triclinic CuC3N3H4Cl (space group #2) by r²SCAN+rVV10 -> mean Bader charge (Cu) 0.71 e, mean Bader charge (C) 0.82 e, mean Bader charge (N) -1.00 e, mean Bader charge (H) 0.14 e, mean Bader charge (Cl) -0.72 e
tetragonal Zr4PtCu (space group #123) by r2SCAN meta-GGA -> mean Bader charge (Pt) -1.83 e, mean Bader charge (Cu) -1.22 e